Calculated properties

| crystal | symmetry | system | measured | method | remark | result |
|---|---|---|---|---|---|---|
| chalcopyrite zinc germanium phosphide | I-42d | (110) facet, 7.7 Å film | bulk ZnGeP2 (I-42d): smallest direct gap = 2.39 eV (300 K, reflectance spectra) | PBE0@PBE | - | calculated min. direct gap 2.461 eV |
| ordered SnS0.5Se0.5 | Pmc21 | two-dimensional crystal, 2 layers | - | rev-vdW-DF2 | doubtful | electron affinity (EA) 3.72 eV |
| 4H-cadmium iodide | - | two-dimensional crystal, 1 layer | - | PBE+D3(BJ) | - | cleavage energy 0.22 J m⁻² |
| ordered GeS0.5Se0.5 | - | antimony at the sulfur position (Sb_S) (site 1 of 2) in a sheet, 12.5% Sb | - | HSEsol | doubtful | total spin moment per cell 1 Bohr magnetons |
| Sr2HfZrO6 | I4/m | - | - | GGA-PBEsol | - | m_e* 0.67 m_0 |
| rock-salt potassium chloride | Fm-3m | (001) facet, 6.2 Å film | surface energy = 0.11 J/m² ((001) face, extrapolated to 0 K, cleavage or contact angle) | PET-OMat-S (machine-learned potential) | - | surface energy per unit area 0.12 J m⁻² |
| ordered TiTa0.5Nb0.5Ru4Al2 | I4/mmm | - | - | GGA-PBEsol | doubtful: it includes the strain energy of another functional's geometry | excess enthalpy over a mechanical mixture of P4/mmm TiTaRu4Al2 and P4/mmm TiNbRu4Al2 0.025 meV atom⁻¹ |
| PbCaB4C4 | I422 | (100) facet, 10.8 Å film | - | GGA-PBE | - | calculated bandgap 0.59 eV |
| HfSiO4 | Pmn21 | (100) surface, 8.9 Å film | - | r²SCAN | doubtful: it includes the strain energy of another functional's geometry | surface energy per unit area 0.93 J m⁻² |
| ordered Sc0.5In0.5N | P4/mmm | - | - | GGA-PBEsol | - | stiffness matrix element C44 129.7 GPa |
| Zr3CN | R-3 | (0001) facet, 10.5 Å film | - | GGA-PBEsol | - | density of electronic states g(E) within roughly 0.2 eV on either side of the Fermi level 0.732 states/eV per atom |
| TiSiC2 | R3m | (11-20) facet, 6.3 Å film | - | GGA-PBE | - | ionization potential 3.94 eV |
| Li2GeSeS2 | Cc | - | - | PET-MAD-S 1.6 (machine-learned potential) | - | ΔE_f -1.00 eV per atom |
| CuPt-ordered In0.5Ga0.5Sb | - | - | - | GGA-PBEsol | - | ΔE_f -0.07 eV per atom |
| ordered Sc0.6In0.4N | C2/m | (100) facet, 9.2 Å film | - | PET-MAD-S 1.6 (machine-learned potential) | - | surface energy per unit area 2.66 J m⁻² |
| Co6Pd | C2/m | - | - | PET-OMat-S (machine-learned potential) | - | bulk modulus K 171 GPa |